Simulation summary

An O atom (neighbours In at 2.07 Å (which has 5 O), In at 2.10 Å (5 O), In at 2.13 Å (5 O); 2.63 Å from the defect) at an O vacancy (charge 0; the missing O was bonded to 3 In and 1 Zn; nearest metals In at 1.6 Å, In at 2.1 Å, In at 2.4 Å, Zn at 2.7 Å and In at 3.7 Å) in a-InZnO (In:Zn = 2:1) (1 eV smearing, energy calibration from the experimental ZnO peak position) was studied in r²SCAN with half a core hole (remark: such values missed their lab check; a learned potential made the glass; it may ionize in a larger cell), where its E_peak (O K-edge XAS, peak 5 of 6) equals 543.8 eV and its E_peak (O K-edge XAS, peak 6 of 6) equals 546.7 eV.

Within LAK with a full core hole on r²SCAN geometries, an O atom (neighbours Ga at 1.86 Å (which has 4 O), In at 2.16 Å (6 O), In at 2.16 Å (6 O)) in a-InGaO (In:Ga = 2:1) (defect-free melt-quenched model 1, after rearrangement to a lower-energy configuration, 1 eV broadening, energies calibrated against the measured peak of ZnO) (remark: such values missed their lab check; a learned potential made the glass) is found to have an E_peak (O K-edge XAS, peak 5 of 5) of 546.5 eV.

Within LAK with a full core hole on r²SCAN geometries, an O atom (neighbours Ga at 1.87 Å (which has 4 O), In at 2.00 Å (4 O), In at 2.25 Å (5 O); 2.16 Å from the defect) at an O vacancy (charge +2; the missing O was bonded to 3 In and 1 Ga; nearest metals In at 2.3 Å, Ga at 2.4 Å, In at 2.6 Å, In at 2.8 Å and In at 3.8 Å) in a-InGaO (In:Ga = 1:1) (1 eV smearing, energy calibration from the experimental ZnO peak position) (remark: such values missed their lab check; a learned potential made the glass) is found to have an E_peak (O K-edge XAS, peak 5 of 5) of 546.3 eV.

Within LAK with a full core hole on r²SCAN geometries, an O atom (neighbours Ga at 1.81 Å (which has 4 O), Zn at 1.87 Å (3 O), Zn at 1.93 Å (4 O); 3.08 Å from the defect) at an O vacancy (charge +2; the missing O was bonded to 3 Ga; nearest metals Ga at 1.8 Å, Ga at 2.2 Å, Ga at 2.5 Å, Zn at 2.9 Å and Zn at 3.8 Å) in amorphous Ga-Zn oxide (Ga:Zn = 1:1) (1 eV broadening, energy scale calibrated to ZnO's measured peak) (remark: such values missed their lab check; a learned potential made the glass; includes a lasting rearrangement of the glass) is found to have an E_peak (O K-edge XAS, peak 5 of 5) of 547.2 eV.

Within LAK with a full core hole on r²SCAN geometries, an O atom (neighbours In at 2.08 Å (which has 5 O), In at 2.10 Å (4 O), In at 2.27 Å (4 O), In at 2.30 Å (5 O); 2.69 Å from the defect) at an O vacancy (charge 0; the missing O was bonded to 3 In and 1 Zn; nearest metals Zn at 1.5 Å, In at 2.1 Å, In at 2.1 Å, In at 2.6 Å and In at 3.5 Å) in amorphous indium gallium zinc oxide with an atomic ratio of In:Ga:Zn = 2:1:1 (1 eV smearing, energy calibration from the experimental ZnO peak position) (remark: such values missed their lab check; a learned potential made the glass; it may ionize in a larger cell) is found to have an E_peak (O K-edge XAS, peak 5 of 5) of 545.7 eV.

Within LAK with a full core hole on r²SCAN geometries, an O atom (neighbours In at 2.05 Å (which has 5 O), In at 2.09 Å (6 O), In at 2.10 Å (4 O); 2.18 Å from the defect) at an O vacancy (charge +2; the missing O was bonded to 4 In; nearest metals In at 2.2 Å, In at 2.4 Å, In at 2.7 Å, In at 2.8 Å and In at 3.5 Å) in amorphous indium gallium zinc oxide with an atomic ratio of In:Ga:Zn = 10:1:1 (1 eV smearing, energy calibration from the experimental ZnO peak position) (remark: such values missed their lab check; a learned potential made the glass) is found to have an E_peak (O K-edge XAS, peak 5 of 5) of 546.8 eV.

An O atom (neighbours Ga at 1.85 Å (which has 4 O), Ga at 1.93 Å (5 O), Ga at 1.98 Å (5 O)) in a-GaZnO (Ga:Zn = 5:1) (sample 1, generated by quenching, no defect introduced, smeared by 1 eV, energy axis anchored to the peak position measured for ZnO) was studied in LAK with a full core hole on r²SCAN geometries (remark: such values missed their lab check; a learned potential made the glass), where its E_peak (O K-edge XAS, peak 5 of 5) equals 547.1 eV.